1. tetragonal Ti4RhCo [P4/mmm]: DFT (LDA) (remark: doubtful: it includes the strain energy of another functional's geometry) formation energy from the elements -0.47 eV per atom
2. monoclinic AuCu4 [C2/m], neutral gold vacancy defect, in the gold-rich limit, using a cell of 30 atoms: r²SCAN+D3(BJ) formation energy E_f 1.73 eV